r²SCAN run on HfTa5Mn4 (P4/mmm) finished: interband ε2 at 0.5 eV = 53, interband ε2 at 0.75 eV = 29, interband ε2 at 1 eV = 27, interband ε2 at 1.25 eV = 25, interband ε2 at 1.5 eV = 30, interband ε2 at 2 eV = 31
r²SCAN+rVV10 run on monoclinic Ni₂IrTe₆ (C2/m) finished: interband ε2 at 0.5 eV = 69, interband ε2 at 0.75 eV = 47, interband ε2 at 1 eV = 38, interband ε2 at 1.25 eV = 35, interband ε2 at 1.5 eV = 30, interband ε2 at 2 eV = 20
r²SCAN+rVV10 run on rock-salt ScBi (Fm-3m) finished: interband ε2 at 0.5 eV = 7.8, interband ε2 at 0.75 eV = 6.3, interband ε2 at 1 eV = 14, interband ε2 at 1.25 eV = 17, interband ε2 at 1.5 eV = 19, interband ε2 at 2 eV = 18
r²SCAN run on trigonal MgTiPt (P3̄m1) finished: interband ε2 at 0.5 eV = 74, interband ε2 at 0.75 eV = 48, interband ε2 at 1 eV = 35, interband ε2 at 1.25 eV = 30, interband ε2 at 1.5 eV = 26, interband ε2 at 2 eV = 23
r²SCAN run on tetragonal CrNi₂Cu (P4/mmm) finished: interband ε2 at 0.5 eV = 82, interband ε2 at 0.75 eV = 88, interband ε2 at 1 eV = 66, interband ε2 at 1.25 eV = 54, interband ε2 at 1.5 eV = 43, interband ε2 at 2 eV = 29
r²SCAN run on YNb2N4 (Cmcm) finished: interband ε2 at 3 eV = 8.4, interband ε2 at 5 eV = 7.9
r²SCAN run on orthorhombic osmium diboride (Pmmn) finished: interband ε2 at 3 eV = 7.3, interband ε2 at 5 eV = 14
r²SCAN run on trigonal Ca₃LaZn₈ (P3m1) finished: interband ε2 at 0.5 eV = 77, interband ε2 at 0.75 eV = 51, interband ε2 at 1 eV = 47, interband ε2 at 1.25 eV = 40, interband ε2 at 1.5 eV = 34, interband ε2 at 2 eV = 18